* amorphous In-Ga-Zn oxide (In:Ga:Zn = 3:1:1), In atom (bonded to 5 O; 3.89 Å from the defect) at an O vacancy (charge +2; the missing O was bonded to 2 In and 1 Ga; nearest metals Ga at 1.8 Å, In at 2.0 Å, In at 2.5 Å, In at 3.4 Å and Zn at 3.5 Å): LAK on r2SCAN geometries (remark: such values missed their lab check, which had only other elements; a learned potential made the glass; includes a lasting rearrangement of the glass) quadrupole coupling C_Q of ¹¹⁵In 199 MHz
* amorphous In-Zn-O with In:Zn = 5:1, In atom (bonded to 5 O and 1 H; to 6 O without the defect; 2.00 Å from the defect) at an O vacancy with one H 2.8 Å away (charge -1; as H on metal; the missing O was bonded to 2 In and 1 Zn; the metals nearest to the vacant site are In at 1.8 Å, Zn at 1.9 Å, In at 2.5 Å, Zn at 2.7 Å and In at 3.6 Å): HSE06 on r2SCAN geometries (remark: such values missed their lab check, which had only other elements; a learned potential made the glass; it may ionize in a larger cell; metals trap two of the electrons, and in HSE06 such forms are almost never as stable as charge +1; the sign means little, as η is near 1) quadrupole coupling C_Q of ¹¹⁵In -105 MHz
* amorphous In-Ga-O with In:Ga = 2:1, In atom (bonded to 5 O; to 6 O without the defect; 3.92 Å from the defect) at an O vacancy (charge 0; the missing O was bonded to 2 In and 2 Ga; nearest metals In at 1.8 Å, Ga at 1.8 Å, In at 2.1 Å, Ga at 2.3 Å and Ga at 3.7 Å): LAK on r2SCAN geometries (remark: such values missed their lab check, which had only other elements; a learned potential made the glass) quadrupole coupling C_Q of ¹¹⁵In 366 MHz
* amorphous In-Zn-O with In:Zn = 2:1, In atom (bonded to 5 O at 2.10 to 2.17 Å), defect-free quenched configuration #5: r²SCAN (remark: such values missed their lab check, which had only other elements; a learned potential made the glass; the sign means little, as η is near 1) quadrupole coupling C_Q of ¹¹⁵In 211 MHz, field-gradient asymmetry η 0.93
* amorphous In-Ga-O with In:Ga = 3:1, In atom (with a share of the trapped electrons; neighbours O at 2.18, 2.24, 2.29 and 2.33 Å; nearest metal In at 3.00 Å; 2.67 Å from the defect) at an O vacancy holding one H (charge -1; as H on metal; the missing O was bonded to 3 In and 1 Ga; nearest metals In at 2.1 Å, In at 2.2 Å, Ga at 2.5 Å, In at 2.7 Å and In at 3.6 Å): HSE06 on r2SCAN geometries (remark: such values missed their lab check, which had only other elements; a learned potential made the glass; it may ionize in a larger cell; metals trap two of the electrons, and in HSE06 such forms are almost never as stable as charge +1; the sign means little, as η is near 1) quadrupole coupling C_Q of ¹¹⁵In -156 MHz, field-gradient asymmetry η 0.95
* amorphous In-Ga-O with In:Ga = 1:1, In atom (bonded to 5 O at 2.08 to 2.18 Å), defect-free quenched configuration #5: r²SCAN (remark: such values missed their lab check, which had only other elements; a learned potential made the glass) quadrupole coupling C_Q of ¹¹⁵In -183 MHz, field-gradient asymmetry η 0.74
* amorphous In-Zn-O with In:Zn = 1:2, In atom (bonded to 5 O; 3.28 Å from the defect) at interstitial H (charge +1; as a hydroxyl; nearest metals Zn at 2.4 Å, Zn at 2.5 Å, Zn at 2.6 Å, In at 2.7 Å and Zn at 3.0 Å): HSE06 on r2SCAN geometries (remark: such values missed their lab check, which had only other elements; a learned potential made the glass; the sign means little, as η is near 1) quadrupole coupling C_Q of ¹¹⁵In -177 MHz
* amorphous mixed oxide of indium, gallium and zinc in the atomic proportions 3:2:1, In atom (bonded to 6 O; 3.94 Å from the defect) at interstitial H (charge +1; as a hydroxyl; nearest metals Ga at 2.4 Å, In at 2.6 Å, Ga at 2.7 Å, Ga at 3.1 Å and Ga at 3.2 Å): LAK on r2SCAN geometries (remark: such values missed their lab check, which had only other elements; a learned potential made the glass; includes a lasting rearrangement of the glass) quadrupole coupling C_Q of ¹¹⁵In -142 MHz
* In$_2$O$_3$ in the amorphous state, In atom (bonded to 6 O at 2.15 to 2.49 Å), defect-free quenched configuration #6: r²SCAN (remark: such values missed their lab check, which had only other elements; a learned potential made the glass) quadrupole coupling C_Q of ¹¹⁵In 167 MHz, field-gradient asymmetry η 0.76
* amorphous mixed oxide of indium, gallium and zinc in the atomic proportions 2:3:1, In atom (with a share of the trapped electrons; neighbours O at 2.16, 2.21, 2.22, 2.30 and 2.38 Å; nearest metal Ga at 2.72 Å; 2.41 Å from the defect) at an O vacancy (charge 0; the missing O was bonded to 2 In and 1 Ga; nearest metals Ga at 1.5 Å, In at 2.4 Å, In at 2.5 Å, Zn at 2.9 Å and Ga at 2.9 Å): HSE06 on r2SCAN geometries (remark: such values missed their lab check, which had only other elements; a learned potential made the glass) quadrupole coupling C_Q of ¹¹⁵In 260 MHz, field-gradient asymmetry η 0.32
* amorphous InGaZnO4, In atom (bonded to 5 O; 3.92 Å from the defect) at an O vacancy holding one H (charge -1; as H on metal; the missing O was bonded to 1 In and 2 Ga; nearest metals Ga at 1.7 Å, Ga at 1.8 Å, In at 2.4 Å, Zn at 2.8 Å and Zn at 3.2 Å): HSE06 on r2SCAN geometries (remark: such values missed their lab check, which had only other elements; a learned potential made the glass; metals trap two of the electrons, and in HSE06 such forms are almost never as stable as charge +1) quadrupole coupling C_Q of ¹¹⁵In 289 MHz
* amorphous mixed oxide of indium, gallium and zinc in the atomic proportions 10:1:1, In atom (with a share of the trapped electrons; neighbours O at 2.10, 2.20, 2.24 and 2.26 Å; nearest metal In at 2.75 Å; 2.78 Å from the defect) at an O vacancy holding one H (charge -1; as H on metal; the missing O was bonded to 4 In; nearest metals In at 2.0 Å, In at 2.4 Å, Zn at 2.6 Å, In at 2.8 Å and In at 2.8 Å): LAK on r2SCAN geometries (remark: such values missed their lab check, which had only other elements; a learned potential made the glass; it may ionize in a larger cell; metals trap two of the electrons, and in HSE06 such forms are almost never as stable as charge +1; includes a lasting rearrangement of the glass) quadrupole coupling C_Q of ¹¹⁵In -280 MHz, field-gradient asymmetry η 0.18
* amorphous In-Zn-O with In:Zn = 1:1, In atom (bonded to 6 O at 2.12 to 2.55 Å), defect-free quenched configuration #5: r²SCAN (remark: such values missed their lab check, which had only other elements; a learned potential made the glass) quadrupole coupling C_Q of ¹¹⁵In 99 MHz, field-gradient asymmetry η 0.77
* amorphous mixed oxide of indium, gallium and zinc in the atomic proportions 5:1:3, In atom (bonded to 5 O at 2.00 to 2.20 Å), defect-free quenched configuration #6: HSE06 on r2SCAN geometries (remark: such values missed their lab check, which had only other elements; a learned potential made the glass) quadrupole coupling C_Q of ¹¹⁵In -204 MHz